{"formula": "monoclinic zirconium(IV) oxide", "sg": "P21/c, monoclinic", "case": "Se-for-O substitution, charge +3, spin 1/2, on the O site with 3 Zr at a mean 2.09 Å, about C1 symmetry, nucleus: Zr with 6 O at 2.03 to 2.33 Å and 1 Se at 2.98 Å, 2.98 Å from the atom with the most spin", "xc": "DD-PBE0 on HSE06 geometries", "remark": "this charge is never the stable one; the isotropic part lacks core polarization", "axial ⁹¹Zr hyperfine coupling b (A∥ = a + 2b) [MHz]": -5.33}